Computed values

reaction Ru(chd)(CO)3* → Ru(CO)3* + chd* on Ru(0001) precovered with 7.5 O per nm², 1.59 nm² cell, chd: 1,3-cyclohexadiene
functional: harmonic transition-state theory on r2SCAN+rVV10//rev-vdW-DF2
remark: the same calculation in rev-vdW-DF2 missed its lab check on clean surfaces' barriers; only an estimate, as no saddle converged; may be too fast, as any rise to the separated fragments isn't counted
log10(kf/s⁻¹) at 200 °C: -11.8
log10(kf/s⁻¹) at 300 °C: -6.8
log10(kf/s⁻¹) at 400 °C: -3.3
log10 of the reactive uptake coefficient at 300 °C, excluding site blocking by the layer: -1.1

bare W(110) surface, ordered monolayer of the thiol C11H24S (R-SH → RS* + ½ H2, R = undecyl)
functional: r2SCAN+rVV10 on rev-vdW-DF2 geometries
remark: this kind of calculation missed its lab check
packing density with the lowest energy per molecule among 3.54, 4.04 and 4.72: 3.54 molecules/nm²

Si(100)-(2×1) with two H atoms per dimer, one at each end, C atom (in C11H21O2; bonded to H and 2 C) of reacted 2,2,6,6-tetramethyl-3,5-heptanedione (enol) (turned into C11H21O2 (with H from the slab, on Si)), surface coverage 0.42 nm⁻²
functional: r2SCAN ΔSCF on r2SCAN+rVV10 geometries
remark: not checked against measurements; other products may be lower
core-level C 1s binding-energy shift (relative to C bonded to H and 2 C in gaseous Hthd): -1.33 eV
initial-state part of the C 1s shift (relative to C bonded to H and 2 C in gaseous Hthd): -0.14 eV
final-state (screening) part of the C 1s shift (relative to C bonded to H and 2 C in gaseous Hthd): -1.19 eV

Mn solute at the fcc Ir Σ5 (001) twist grain boundary, most stable site, solute coverage of 1 atom per 0.74 nm²
functional: r2SCAN
distance between the manganese solute and its closest iridium neighbor: 2.76 Å
Bader charge on the Mn solute atom: 1.04 e
local magnetic moment of the Mn solute from Hirshfeld analysis: 3.80 μ_B
atomic volume of the Mn solute (Voronoi): 15.9 Å³

monoclinic ZrO₂(-111), hydroxylated (4.5 bridging OH per nm²), reaction MoCl5 → MoCl4* + Cl* at a full inhibitor layer of trimethoxy(propyl)silane (bound by Si(nPr)(OMe)3 + H* → SiC5H13O2* + CH4O; 2.3 per nm²), 1.33 nm² supercell
functional: optB88-vdW//r2SCAN+rVV10
remark: not checked against measurements; a surface atom is drawn up, over an unknown barrier; other bonds change too
reaction energy with the products still adsorbed, referenced to the separated reactants: -0.20 eV

RuO₃F + F channel of gas-phase RuO₃F₂ dissociation
functional: r2SCAN-D4//ωB97X-D3(BJ)
remark: not checked against measurements
0 K bond dissociation energy: 2.27 eV

amorphous-phase InGaZnO₄, reaction Zn-O + HF → Zn-F + H-O of one molecule with one Zn-O bond, at one 2.05 Å bond chosen for a low-lying TS, where the attacked Zn has 4 O neighbors and the leaving O has 2 Ga and 2 Zn, at 99°, 113° and 126° to the bond
functional: PBE0-D3(BJ) on r2SCAN+rVV10 geometries
remark: a learned potential made the glass
calculated Γ-point band gap of the cell before the molecule is introduced: 3.34 eV

α-cristobalite SiO₂(101) with 4.9 single Si-OH groups per nm², etch step (*CH2)SiF2(CH3) + HF(g) + H2O(g) → *CH3 + H2O(g) + SiF3(CH3)(g) (HF breaking the last Si-C back bond, with H2O as the proton's relay), 1.63 nm² surface cell
functional: r2SCAN+rVV10
d_C-H (new bond, product): 1.09 Å

CH₃F adsorbed on IrAl(110) exposing both Al and Ir atoms
functional: optB88-vdW//rev-vdW-DF2
remark: the same calculation in rev-vdW-DF2 missed its lab check on binding energies
free energy of adsorption with harmonic vibrational contributions at 200 °C and 10 Pa: 0.71 eV
free energy of adsorption with harmonic vibrational contributions at 300 °C and 10 Pa: 0.91 eV
free energy of adsorption with harmonic vibrational contributions at 400 °C and 10 Pa: 1.11 eV

the gas-phase reaction Ba(NMe2)2 → BaH(NMe2) + MeN=CH2
functional: r2SCAN-D4//PBE0-D3(BJ)
remark: not checked against measurements; the saddle lies below the separated products
Δ‡H at 298 K (one step): 108.4 kJ mol⁻¹

gaseous MoCl2Br3⁻, triplet, anion of: tribromodichloromolybdenum
functional: ωB97M-V//ωB97X-D3(BJ)
remark: the singlet is spin-contaminated, so the true gap is probably about twice this
singlet–triplet electronic energy gap (ES − ET): 0.36 eV

amorphous Ga-Zn oxide (Ga:Zn = 1:1), H atom (neighbours Zn at 2.05 Å (which has 3 O); nearest O at 2.64 and 2.89 Å; H at 0.764 Å) at an O vacancy holding two H (charge +1; as H2; the missing O was bonded to 2 Ga and 2 Zn; nearest metals Ga at 1.9 Å, Zn at 2.4 Å, Zn at 3.0 Å, Zn at 3.0 Å and Ga at 3.1 Å)
functional: HSE06 on r2SCAN geometries
remark: not checked against measurements; a learned potential made the glass; this form is never the stable one in HSE06
isotropic hyperfine coupling a_iso(¹H): -11.9 MHz
principal ¹H hyperfine coupling constant of least magnitude: 2.8 MHz
middle eigenvalue of the ¹H hyperfine matrix (ordered by magnitude): -18.9 MHz
A_max(¹H) (hyperfine principal value of largest magnitude): -19.5 MHz

Ru_4/m-HfO₂(-111) (clean surface), energetically best arrangement flat on the substrate
functional: r2SCAN+rVV10
shortest intracluster Ru–Ru distance: 2.28 Å
shortest adsorbate–O(surface) distance: 2.04 Å
cluster charge by Bader (QTAIM) partitioning: 0.26 e
μ_spin(cluster), Hirshfeld: 5.8 μ_B
adhesion energy relative to the free cluster frozen in its supported geometry (positive = bound): 5.89 eV

β-Si₃N₄(0001) (6.0 NH₂/nm², 6.0 NH/nm²), Cl atom (in Cl3Hf; bonded to Hf) of the adsorbed product of the step N-H* + HfCl4 → N-HfCl3* + HCl, surface coverage 0.67 nm⁻²
functional: PBEsol ΔSCF on r2SCAN+rVV10 geometries
remark: not checked against measurements; the product may have lower forms
ΔBE(Cl 2p3/2) vs. Cl bonded to Hf in HfCl₄(g): -3.97 eV

body-centered cubic molybdenum
functional: r2SCAN
remark: not checked against measurements
spin-summed Fermi surface area: 49.1 Å⁻²
⟨vF⟩: 9.56 ×10⁵ m/s
Fermi-level DOS per atom: 0.543 states/(eV atom)

surface-fluorinated wurtzite ZnO(10-10), θ(F) = 11.9 nm⁻², ligand transfer F* + Si(CH3)3(NMe2) → NMe2* + SiF(CH3)3, which hands NMe2 to a top Zn atom (originally bonded to 4 F and 1 O), 1.34 nm² surface cell
functional: RPBE//r2SCAN+rVV10
remark: not checked against measurements; its electronic state is in doubt; the path was followed in a higher electronic state; the surface is metastable, as it has a lower form
ΔE from separated reactants to adsorbed products, prior to desorption: 0.69 eV

Σ11 (77-1)/(-5-57)[1-10] asymmetric tilt grain boundary in fcc Cu
functional: r2SCAN
remark: this method missed its lab check; a lower structure may exist; may depend on the cell's size
GBE: 0.737 J/m²
interface excess volume per area: 0.22 Å

amorphous indium zinc oxide with an atomic In:Zn ratio of 1:5, O atom (of a hydroxyl; neighbours Zn at 1.98 Å (which has 3 O), Zn at 2.06 Å (5 O), In at 2.27 Å (7 O); H at 0.972 Å; 0.97 Å from the defect) at interstitial H (charge -1; as a hydroxyl; nearest metals Zn at 2.4 Å, Zn at 2.5 Å, Zn at 2.5 Å, Zn at 2.5 Å and Zn at 2.6 Å)
functional: HSE06 on r2SCAN geometries
remark: such values missed their lab check; a learned potential made the glass; it may ionize in a larger cell; metals trap two of the electrons, and in HSE06 such forms are almost never as stable as charge +1
¹⁷O QCC (C_Q): -6.58 MHz
quadrupole asymmetry parameter η: 0.28

ferroelectric lithium tantalate [R3c, no. 161], Ru replacing Li
functional: HSE06
closest ruthenium–oxygen distance, charge state +5: 1.80 Å
displacement of Ru from the lattice site in charge state +5: 0.23 Å
closest ruthenium–oxygen distance, charge state +4: 1.91 Å
displacement of Ru from the lattice site in charge state +4: 0.26 Å
closest ruthenium–oxygen distance, charge state +3: 1.94 Å
displacement of Ru from the lattice site in charge state +3: 0.28 Å

hexagonal Mg (magnesium) [P6₃/mmc, no. 194], inclusion of four cubically stacked layers on (0001), both interfaces combined
functional: r2SCAN
remark: not checked against measurements
fault energy per unit area: 112 mJ/m²
unrelaxed fault energy: 111 mJ/m²

amorphous Al₂O₃ with 7.2×10¹⁴ OH/cm², reaction O-H* + Ru(C6H6)(chd) → O-Ru(C6H6)(chd·H)* (Ru(C6H6)(chd) = (benzene)(1,3-cyclohexadiene)ruthenium), cell footprint 1.11 nm², gas pressure set to 10 Pa
functional: transition-state theory on optB88-vdW//r2SCAN+rVV10
remark: r2SCAN+rVV10 missed its lab check on sticking probabilities; a lower path may exist; includes a surface proton's move; one patch of a glass that a learned potential made; other bonds change too; the product can fall back, so it assumes a further step that takes 1 s; the slab has a lower form
log10 of the net rate per site in s⁻¹ at 150 °C, for this reaction in the absence of competing ones: -4.4
log10 of the net rate per site in s⁻¹ at 250 °C, for this reaction in the absence of competing ones: -6.5
log10 of the net rate per site in s⁻¹ at 350 °C, for this reaction in the absence of competing ones: -7.9
log10 of the net rate per site in s⁻¹ at 450 °C, for this reaction in the absence of competing ones: -8.9

gas-phase electron-impact dissociative ionization e + AlH(OH) → Al(OH)⁺ + H + 2e
functional: ωB97M-V//ωB97X-D3(BJ)
remark: not checked against measurements
0 K thermochemical threshold energy: 10.37 eV

the reaction W(CH3)6(g) + 2 SiH2I2(g) → WSi2(s) + 6 CH3(g) + 4 HI(g)
functional: RPBE//rev-vdW-DF2
remark: this method missed its lab check, putting depositions too far uphill
E_elec(products) − E_elec(reactants): 7.95 eV
reaction free energy ΔG(T = 200 °C, pi = 1 bar for each gas): 2.44 eV
reaction free energy ΔG(T = 300 °C, pi = 1 bar for each gas): 1.45 eV
reaction free energy ΔG(T = 400 °C, pi = 1 bar for each gas): 0.47 eV

wurtzite gallium nitride [P6₃mc, no. 186], defect pair of a vacant N site and a vacant Ga site, charge +2, spin 1, about Cs symmetry, nucleus: N with 3 Ga at 1.92 to 1.93 Å, with the most spin, mean of 2 alike
functional: DD-PBE0 on HSE06 geometries
isotropic part of the nitrogen-14 hyperfine tensor: 16.5 MHz
¹⁴N dipolar HFCC A_dip (A∥ = A_iso + 2A_dip): 18.2 MHz
¹⁴N quadrupole coupling constant e²qQ/h: 3.89 MHz
spin density integrated over the atom's Voronoi cell: 0.795 electrons

amorphous 1:3:6 indium-gallium-zinc oxide, Zn atom (bonded to 4 O at 1.96 to 2.05 Å), defect-free, melt-quenched sample 1
functional: LAK on r2SCAN geometries
remark: such values missed their lab check; a learned potential made the glass
⁶⁷Zn quadrupolar coupling constant C_Q: -18.7 MHz

amorphous In-Ga-Zn oxide (In:Ga:Zn = 2:1:2), Zn atom (bonded to 4 O; 3.91 Å from the defect) at an O vacancy (charge 0; the missing O was bonded to 2 In and 2 Zn; nearest metals Zn at 1.8 Å, In at 1.9 Å, Zn at 2.2 Å, In at 2.5 Å and In at 2.9 Å)
functional: r2SCAN
remark: not checked against measurements; a learned potential made the glass; it may ionize in a larger cell; with the core hole its sign may differ
initial-state Zn 1s binding energy relative to the average for zinc in the defect-free film: 0.49 eV
initial-state zinc 1s core-electron binding energy minus that of the same atom without the defect: 0.00 eV

gas-phase reaction AgCl(N2) → AgCl + N2
functional: ωB97M(2)//PBE0-D3(BJ)
remark: not checked against measurements
bond strength as the dissociation enthalpy at T = 298 K: 52.9 kJ mol⁻¹

gas-phase reaction cyclo[CH(SiH3)CHCHCHCH] → CpH + SiH2
functional: transition-state theory on ωB97M-V//PBE0-D3(BJ) with Lindemann falloff
remark: this method missed its lab check on main-group rates
common logarithm of the gas-phase rate coefficient in s⁻¹ at 300 °C, N₂ pressure 100 Pa: -12.6

solid Al2(tmeda)(Me)6, molecular crystal in the P21/c structure, primitive cell of 2 formula units
functional: PBE0-D4//rev-vdW-DF2
remark: the same calculation in rev-vdW-DF2 missed its lab check on differences between like compounds; melting and decomposition are ignored; this method overstates metal-organics' vapor pressures, on average over tenfold; a very soft mode may overstate the entropy and pressure
log10 of the vapor pressure in Pa at 25 °C: -1.6
log10 of the vapor pressure in Pa at 100 °C: 2.5
log10 of the vapor pressure in Pa at 150 °C: 4.3
log10 of the vapor pressure in Pa at 200 °C: 5.8
T_sub(P_vap = 1 Torr): 366 K

amorphous 5:1:3 indium-gallium-zinc oxide, O atom (bonded to 3 In; 3.22 Å from the defect) at interstitial H (charge -1; as a hydroxyl; nearest metals Ga at 2.4 Å, In at 2.4 Å, In at 2.7 Å, Ga at 2.9 Å and In at 2.9 Å)
functional: r2SCAN
remark: such values missed their lab check; a learned potential made the glass; the structure isn't a minimum in HSE06; metals trap two of the electrons, and in HSE06 such forms are almost never as stable as charge +1; includes a lasting rearrangement of the glass
¹⁷O QCC (C_Q): 5.83 MHz
quadrupole asymmetry parameter η: 0.22

a-Al₂O₃ on monolayer WSe₂, mean line of the regular W atoms inside the monolayer WSe2 in a stack
functional: PBEsol ΔSCF on HSE06+D3(BJ) geometries
remark: one small model of the interface
core-level W 4f7/2 binding energy (from the valence band maximum of monolayer WSe2, calibrated to one measured line): 31.60 eV

N_O defect in a-In-Ga-Zn-O with a cation ratio of In:Ga:Zn = 1:2:1, charge -1, as a nitride ion, with N bonded to Ga at 1.87 Å, Zn at 1.94 Å, Zn at 1.99 Å, In at 2.20 Å
functional: r2SCAN
remark: a learned potential made the glass
wavenumber of the highest harmonic normal mode of the defect in a frozen host: 706 cm-1
Bader effective charge of that N: -1.56 e